First-principles data

the reaction SiBrI3* → SiI3* + Br* on Si-terminated C54-TiSi2(111)
functional: rev-vdW-DF2
remark: not checked against measurements
reaction energy (each species adsorbed separately): -1.12 eV

adsorbate-free Si(001)-(2×1), reaction NH3(g) → NH2* + H* (dissociative adsorption; NH2 goes to the Si atom and H to the Ge atom) at neighbouring atoms of two dimers in one row (bare Si and bare Ge), 2.36 nm² cell
functional: transition-state theory on RPBE//r2SCAN+rVV10
remark: r2SCAN+rVV10 missed its lab check on barriers; a state with two lone dangling bonds may have a lower, spin-polarized form
log10 of the rate of crossing the barrier in s⁻¹ (from the gas at 1 Torr, per free site, 600 °C): 1.7
log10 of the rate of crossing the barrier in s⁻¹ (from the gas at 1 Torr, per free site, 800 °C): 1.8
log10 of the rate of crossing the barrier in s⁻¹ (from the gas at 1 Torr, per free site, 1000 °C): 1.9

gas-phase dissociative electron attachment e⁻ + SnH2(NMe2) → SnH2⁻ + NMe2
functional: B2GP-PLYP-D3(BJ)//ωB97X-D3(BJ)
remark: not checked against measurements
thermochemical threshold energy at 0 K: 0.52 eV

4H-SiC in P63mc, P on Si's site next to a vacancy of C, 4H polytype, charge +2, spin 1/2, on the quasi-cubic site of C and the quasi-cubic site of Si, about C3v symmetry
functional: HSE
net spin on all the C atoms: 0.29 electrons
net spin on all the P atoms: 0.36 electrons
net spin on all the Si atoms: 0.35 electrons

a-Si₃N₄ with an areal density of 4.3 per nm² for NH₂ and 4.3 per nm² for NH, reaction N-H* + Hf(NMe2)4 → N-Hf(NMe2)3* + HNMe2 (Hf(NMe2)4 = tetrakis(dimethylamido)hafnium) at a full inhibitor layer of benzotriazole (bound by benzotriazole + NH2* → C6H4N3* + NH3; 3.4 per nm²), less one molecule per cell,, 1.16 nm² cell
functional: rev-vdW-DF2//r2SCAN+rVV10
remark: not checked against measurements; its edge-sharing tetrahedra may be unusually reactive; one patch of a glass that a learned potential made; the slab has a lower form
transition-state energy (relative to the separated reactants): 0.86 eV
activation barrier (from the adsorbed state): 1.74 eV
shift of the transition-state energy by the inhibitor (inhibited less uninhibited surface, each at its best site): 1.49 eV
reaction energy (from the separated reactants to the adsorbed products): 0.70 eV
reaction energy (from the separated reactants to the separated products): 0.21 eV

ferroelectric LiNbO3 in R3c, Cr on Nb's site
functional: DD-RSH-CAM
remark: less sure for a partly filled d or f shell; a charge may not be stable; this method missed its lab check
transition level above valence band (+1/0): 1.67 eV
transition level below conduction band (+1/0): 4.62 eV
transition level above valence band (0/-1): 1.86 eV
transition level below conduction band (0/-1): 4.43 eV
transition level above valence band (-1/-2): 2.17 eV
transition level below conduction band (-1/-2): 4.12 eV

H interstitial at Si₃N₄/polar GaN interfaces, 1.8 Å into the amorphous Si3N4 from interface 2, the N face, (000-1), of GaN against Si3N4, bonded to 1 N at charge +1, bonded to 1 Si at charge -1
functional: TASK
remark: one site in one model; shallow levels aren't counted; its depth differs with its charge
stable charge with the Fermi level at the VBM of GaN: 1 e
stable charge with the Fermi level at the CBM of GaN: -1 e

clean W(110), O atom (in C5MoO5; bonded to C, and to W of the surface) of the adsorbed product of the step Mo(CO)6 → Mo(CO)5* + CO*, coverage 0.88 per nm²
functional: RPBE ΔSCF on r2SCAN+rVV10 geometries
remark: its lab check passed, but had no case like this; the product may have lower forms
core-level O 1s binding energy (from the Fermi level, calibrated to one measured line): 530.75 eV